Calculated properties

Ni2SeS3, P-for-Se substitution in a sheet, site fraction 1/6
functional: GAM
calculated ε(lowest unoccupied) − ε(highest occupied): 0.000 eV